* Ba1 Mg2 Si2 (100) surface (I4/mmm), 11.5 Å thick: GGA-PBEsol surface energy per unit area 0.97 J m⁻²
* O6 Sc1 Ta1 Zr1 (100) surface (P4_2nm), 4.8 Å thick: GGA-PBEsol surface energy per unit area 1.12 J m⁻²
* LaIr2SnSb (P4/nmm), (100) surface, 6.6 Å film: HISS+SOC (remark: doubtful: it includes the strain energy of another functional's geometry) surface energy per unit area 1.33 J m⁻²
* As2 Ba1 Hf1 (11-20) surface (P6_3/mmc), 10.0 Å thick: HSE (remark: doubtful: it includes the strain energy of another functional's geometry) surface energy per unit area 0.82 J m⁻²
* AuAlS2 (P2/c), (110) surface, 15.7 Å film: optPBE-vdW (remark: doubtful: it includes the strain energy of another functional's geometry) surface energy per unit area 0.68 J m⁻²
* Nb2NiAl3 (P63/mmc), (10-10) surface, 4.4 Å film: HSE (remark: doubtful: it includes the strain energy of another functional's geometry) surface energy per unit area 2.26 J m⁻²
* Bi2 Hf1 Mg1 Ni2 (110) surface (I-42d), 4.4 Å thick: HISS (remark: doubtful: it includes the strain energy of another functional's geometry) surface energy per unit area 1.14 J m⁻²
* Ba1 Bi2 Ca1 Zn1 (100) surface (Cmc2_1), 7.1 Å thick: vdW-DF3-opt1 (remark: doubtful: it includes the strain energy of another functional's geometry) surface energy per unit area 0.72 J m⁻²
* Ag1 Au4 Ni1 (101) surface (P4/mmm), 11.1 Å thick: r²SCAN+rVV10 surface energy per unit area 1.62 J m⁻²
* Al5 Pd2 Zr1 (100) surface (I4/mmm), 10.2 Å thick: MACE-MPA-0 (machine-learned potential) surface energy per unit area 1.53 J m⁻²
* Rh5 W1 (010) surface (Amm2), 4.1 Å thick: PET-MAD-S 1.6 (machine-learned potential) surface energy per unit area 2.79 J m⁻²
* F3 Na1 (11-20) surface (R-3m), 5.6 Å thick: vdW-DF2 surface energy per unit area 0.32 J m⁻²
* Cu1 Sr1 (11-20) surface (R-3m), 4.3 Å thick: r²SCAN surface energy per unit area 0.66 J m⁻²
* Ir1 Rh3 (100) surface (I4/mmm), 3.8 Å thick: PET-MAD-S 1.6 (machine-learned potential) surface energy per unit area 2.70 J m⁻²
* ZrAgAl (I4mm), (110) surface, 10.7 Å film: HSE (remark: doubtful: it includes the strain energy of another functional's geometry) surface energy per unit area 1.54 J m⁻²
* rutile VO2 (100) surface, 4.5 Å thick: DFT-LDA (remark: doubtful: it includes the strain energy of another functional's geometry) surface energy per unit area 1.15 J m⁻²
* Cu5 Sn1 (100) surface (Cmmm), 7.6 Å thick: HSE03 (remark: doubtful: it includes the strain energy of another functional's geometry) surface energy per unit area 1.13 J m⁻²
* Fe5Sn (C2/m), (110) surface, 14.2 Å film: HSE (remark: doubtful: it includes the strain energy of another functional's geometry) surface energy per unit area 1.84 J m⁻²
* Cu1 Mg4 Rh3 (100) surface (I4/mmm), 6.6 Å thick: HISS (remark: doubtful: it includes the strain energy of another functional's geometry) surface energy per unit area 1.58 J m⁻²
* SrSi2-type BaSi2 (001) surface, 8.3 Å thick: GGA-PBEsol surface energy per unit area 0.83 J m⁻²
* Al4 Ni1 Pt2 (10-10) surface (R-3m), 3.6 Å thick: HISS (remark: doubtful: it includes the strain energy of another functional's geometry) surface energy per unit area 1.88 J m⁻²
* Co2 Ni4 Zr1 (101) surface (I4/mmm), 3.7 Å thick: PET-OMat-S (machine-learned potential) surface energy per unit area 2.27 J m⁻²
* Ag2 S5 Sr2 Zr1 (010) surface (C2/m), 3.9 Å thick: DFT-LDA (remark: doubtful: it includes the strain energy of another functional's geometry) surface energy per unit area 0.54 J m⁻²
* Co2 In4 Sc5 (100) surface (Pbam), 11.2 Å thick: GGA-PBEsol surface energy per unit area 1.36 J m⁻²